HSE06 ΔSCF on r2SCAN+rVV10 geometries predicts that a surface Al atom (bonded to 3 O, and to O of the adsorbate; 0.6 Å below the adsorbate-free surface's top heavy atom) beside reacted MeOH (split into CH3O (on Al) and H (on O)) on bare amorphous Al2O3 (coverage 0.90 per nm²) (remark: one small patch, and a learned potential made the glass; its calibration, in a metal, may not carry over; other products may be lower) has an Al 2p3/2 binding energy (referenced to the vacuum level of the adsorbate-free surface, calibrated to one measured line) of 79.96 eV.
rev-vdW-DF2 gives HF on F-precovered (10.3 F/nm²) Ru/Si-terminated CsCl-type RuSi(110) (supercell area of 0.97 nm²) (remark: the surface itself rearranges; the layer rearranges into a lower form than its reference; the layer has a lower arrangement that the search missed; the search may have missed a lower arrangement of the layer; may include a further rebuilding of the surface; the layer is metastable) a net Bader charge of the adsorbate of 0.04 e, a work function shift upon adsorption of -0.19 eV and an upper end of the adsorbate's harmonic vibrational spectrum of 3286 cm^-1.
ωB97X-D3(BJ) gives the reactant complex of the gas-phase protolysis TaH3Cp2 + CH3C(O)OH → TaH3(CH3C(O)O)Cp + CpH (singlet spin state) a S − ΣS(free reactants) at 298 K, 1 bar of -158.7 J/(mol K) and a net charge of the first reactant fragment from Hirshfeld population analysis of 0.05 e.
HISS gives interstitial H near the Si3N4/GaN(1-100) interface (host a-Si3N4, depth from interface 2: 0.8 Å, bonded neighbors: 1 N at q = +1, 1 Ga and 1 Si at q = -1) (remark: one site in one model; a metastable level in HSE06; the same calculation in HSE06 missed its lab check) an ε(0/-1) − E_VBM, GaN of 2.27 eV.
harmonic transition-state theory on rev-vdW-DF2 predicts that the reaction MoCp2Cl2* → Mo(cyclo[CCHCHCHCH])CpCl2* + H* on Mo(110) precovered with 9.1 CO per nm² (1.75 nm² cell) (remark: this method missed its lab check on clean surfaces' barriers; an adsorbed state may be short-lived; may be too fast, as any rise to the separated fragments isn't counted) has a decadic logarithm of the forward rate coefficient in s⁻¹ at 200 °C of 1.9, a decadic logarithm of the forward rate coefficient in s⁻¹ at 300 °C of 3.8 and a decadic logarithm of the forward rate coefficient in s⁻¹ at 400 °C of 5.1.
rev-vdW-DF2 gives the band of the antisymmetric Si-O stretch of O bonded to C and Si (mixed with the skeletal bend at Si bonded to C, N and two O; one mode per cell) at the reacting site after the step N-H* + Si(nPr)(OMe)3 → N-Si(nPr)(OMe)2* + MeOH on β-Si3N4(0001) with 6.0 NH2 and 6.0 NH per nm² (1.5 nm² cell) (remark: the product may have lower forms) an average length of the stretching bonds of 1.662 angstrom.
ωB97M-V//ωB97X-D3(BJ) predicts that gaseous ZrH (name: zirconium monohydride) (remark: a ground state's spin is unsure) has an electron affinity E(optimized neutral) − E(optimized anion) of 0.76 eV.
r2SCAN meta-GGA gives the Sb_B defect in zinc blende AsB (most stable configuration of each charge state) (remark: not checked against measurements) a charge-state +1 relaxation volume, Fermi level pinned to the valence band edge of 26.0 Å^3, a relaxation volume at charge +1, Fermi level at the bottom of the conduction band of 24.9 Å^3, a dE_f/dε_∥ ((001) biaxial strain, tension positive, charge state +1, E_F = E_VBM) of -351 meV/% and a linear coefficient of E_f(ε) for uniaxial stress in the [110] direction, ε > 0 in tension, charge state +1, ε_F at the VBM of -173 meV/%.
transition-state theory on rev-vdW-DF2 with r2SCAN+rVV10's prefactor gives a single Ga adatom on a WS2 monolayer (remark: the same calculation in r2SCAN+rVV10 missed its lab check on barriers; only a scale, as the barrier is under 3 kT) a Γ_hop per path in the easiest direction at 250 °C of 1.5e+11 s⁻¹ and a Γ_hop per path in the easiest direction at 400 °C of 2.5e+11 s⁻¹.
transition-state theory on RPBE//r2SCAN+rVV10 gives the reaction O-W(NtBu)2(NMe2)* + H2O → O-W(NtBu)(NHtBu)(NMe2)(OH)* (addition across a double bond; following O-H* + W(NtBu)2(NMe2)2 → O-W(NtBu)2(NMe2)* + HNMe2; the grafted W is bonded to one O of the surface) on SiO2(101) (α-cristobalite, 4.9 single silanols/nm²) (cell area 1.63 nm²) (remark: not checked against measurements) a log10 k for the surface reaction of the adsorbed reactant (k in s⁻¹, 300 °C) of 6.1 and a log10 k for the surface reaction of the adsorbed reactant (k in s⁻¹, 400 °C) of 7.0.
PW6B95-D3(BJ)//ωB97X-D3(BJ) predicts that the gas-phase protolysis RuCl4 + CH3CH(CH3)OH → Ru(CH3CH(CH3)O)Cl3 + HCl (remark: the same calculation in ωB97M-V missed its lab check on activation energies; the saddle lies below the separated products; a ground state's spin is unsure) has an enthalpic barrier at 298 K from infinitely separated reactants along the singlet reaction path of 6.5 kJ mol⁻¹.
ωB97M-V//ωB97X-D3(BJ) predicts that the gas-phase protolysis Ta(N(CH3)2)5 + CH3CH(CH3)OH → Ta(CH3CH(CH3)O)(N(CH3)2)4 + HN(CH3)2 has a ratio of the Eckart tunneling-corrected to the uncorrected rate constant for the highest TS at 100 °C of 1, a ratio of the Eckart tunneling-corrected to the uncorrected rate constant for the highest TS at 200 °C of 1, a ratio of the Eckart tunneling-corrected to the uncorrected rate constant for the highest TS at 300 °C of 1 and a ratio of the Eckart tunneling-corrected to the uncorrected rate constant for the highest TS at 400 °C of 1.
HSE06 on r2SCAN geometries predicts that a recoiling Ga atom in GaN (P63mc) (wurtzite structure, bonded to 4 N, 192-atom cell at 0 K, kicked about 3° off [11-20], 33° from pointing at a bonded neighbour, on a line that passes 0.2 Å from the Ga atom 3.2 Å ahead, one trajectory after a recoil of 74 eV) (remark: not checked against measurements; the pseudopotentials are a few % off in the closest collision) has a max. PE over trajectory frames (perfect lattice taken as zero) of 51.09 eV.
r2SCAN meta-GGA predicts that Br at a vacancy trap on the C sublattice of CTa (Fm-3m) (bromine with 6 Ta and 12 C in its coordination shell) has a Br Bader charge of -0.77 e and a Bader atomic volume of bromine of 16.8 Å^3.
HSE06 hybrid DFT predicts that a Ga vacancy near the HfO2/GaN(0001) interface (interface 1: Ga-polar GaN(0001) against HfO2, site 3.5 Å into GaN with 4 N neighbours) (remark: one site in one model; the defect moves or rebonds away from this site; includes a wider rearrangement of the stack; this method missed its lab check) has a (+2/-2) charge transition level above the VBM of amorphous HfO2 of 2.76 eV and an E_c − E(+2/-2), amorphous HfO2 of 2.80 eV.
HSE06 ΔSCF on r2SCAN+rVV10 geometries predicts that a C atom (in C4F3; bonded to C and F, and to O of the surface; C-C 1.34 Å, C-F 1.36 Å, C-surface O 1.26 Å) of reacted hexafluorobutadiene (split into 3 × F (on La) and C4F3 (on La and O)) on bare (0001)-oriented slab of hexagonal La2O3 (adsorbed at a surface density of 0.83 × 10¹⁴ per cm²) (remark: not checked against measurements; other products may be lower; a little less sure, as it converged slowly) has a C 1s core-level shift (CLS) from the line of C with bonds to 2 F and to C in gas-phase C4F6 of -2.18 eV.
transition-state theory on PBEsol predicts that Zr/Zn(0001) (single adatom, B step, triangular microfacet) (remark: the same calculation in r2SCAN+rVV10 missed its lab check on barriers; probably depends on the cell's size; the prefactor is assumed, and may be tenfold off) has a per-path rate constant for adatom hopping on the terrace at 25 °C of 0.0017 s⁻¹, a per-path rate constant for adatom hopping on the terrace at 100 °C of 2.9 s⁻¹, a per-path rate constant for adatom hopping on the terrace at 250 °C of 15000 s⁻¹ and a per-path rate constant for adatom hopping on the terrace at 400 °C of 1.8e+06 s⁻¹.
PBEsol on rescaled r2SCAN geometries predicts that Ar trapped at a vacancy of Rh in RhAl (Pm-3m) (Ar next to 8 Al and 6 Rh) (remark: not checked against measurements; the small cell strains the interstitial, raising its energy) has an E_b of interstitial Ar to the vacancy (no ZPE, E_b > 0 for attraction) of 6.15 eV and an Ar–vacancy binding energy (relative to interstitial Ar, positive for attraction, with r2SCAN ZPE correction) of 6.16 eV.
r2SCAN-D4/SMD//B3LYP-D4 predicts that water-induced Ge–Ge bond scission in the GeH2(GeH3)-GeH3 cluster model of germanium in aqueous solution (model with 4 extra explicit waters, reacting directly in pure water without forming an adduct) (remark: this method missed its lab check; in ωB97M-V/SMD it lies below a neighboring minimum, so is no barrier from that side) has a ΔG of TS2 vs. separated reactants (H transfer, 25 °C) of 145.0 kJ mol⁻¹.
HSE06 on r2SCAN geometries predicts that an O atom (bonded to 3 In and 1 Zn; 2.26 Å from the defect) at interstitial H (charge +1; as a hydroxyl; nearest metals In at 2.5 Å, In at 2.5 Å, In at 2.6 Å, In at 2.7 Å and In at 3.5 Å) in non-crystalline In-Zn oxide of metal composition In:Zn = 1:2 (remark: such values missed their lab check; a learned potential made the glass; includes a lasting rearrangement of the glass) has a C_Q (e²qQ/h) of ¹⁷O of -2.67 MHz.
r2SCAN meta-GGA gives the H_i-O_i defect pair in AlRu (Pm-3m) (CsCl-structured host, 108-site supercell, separation 2.99 Å, disjoint first-neighbour shells, local environment of H: 2 Ru, 2 Al and of O: 2 Al, 2 Ru) an excess relaxation volume of the pair over the two separated defects combined of 0.1 Å^3, a largest shift in position of any host atom of 0.33 angstrom, a H Bader charge of -0.50 e, a shortest H-Ru interatomic distance of 1.66 angstrom, an O Bader charge of -1.42 e and a shortest O-Al interatomic distance of 1.81 angstrom.
r2SCAN meta-GGA gives a Ga atom (bonded to 4 O; 3.06 Å from the defect) at an O vacancy (charge +2; the missing O was bonded to 1 In, 1 Ga and 1 Zn; nearest metals Zn at 2.4 Å, Ga at 2.8 Å, In at 2.9 Å, Ga at 3.1 Å and Ga at 3.2 Å) in In-Ga-Zn oxide (amorphous, 1:2:1 metal atomic ratio) (remark: not checked against measurements; a learned potential made the glass; without the cell's charged background, about 0.2 eV higher per unit of positive charge; with the core hole its sign may differ) an initial-state contribution to the Ga 1s binding energy shift from the average over Ga atoms in the defect-free film of -0.12 eV and a Ga 1s binding energy shift in the initial-state approximation, relative to the same atom without the defect of 0.06 eV.
r2SCAN-D4/SMD//B3LYP-D4 with no outer waters predicts that the aqueous equilibrium [Ce(H2O)8]³⁺ + C6H5O3⁻ ⇌ [Ce(C6H5O3)(H2O)6]²⁺ + 2 H2O (ligand, in any protonation state: maltolate) (remark: the same calculation in ωB97M-V/SMD missed its lab check; the method's mean absolute error on like measurements is 10.1 log units; Ce's f orbital was held fixed, which can move it by several kJ/mol) has a log stability constant (log₁₀ K) at 25 °C of 15.1.
PBEsol on HSE06 geometries gives a nearest-neighbor La_Hf–Nb_Hf pair in baddeleyite-type HfO2 (charge -1, spin 1/2, about C1 symmetry, nucleus: Hf with 7 O at 2.05 to 2.23 Å, 3.38 Å from the atom with the most spin) (remark: hardly checked against measurements for such a metal; the isotropic part lacks core polarization) a ¹⁷⁷Hf isotropic hyperfine parameter a_iso of 21.6 MHz and a dipolar ¹⁷⁷Hf hyperfine coupling constant T (A∥ = a_iso + 2T) of 0.45 MHz.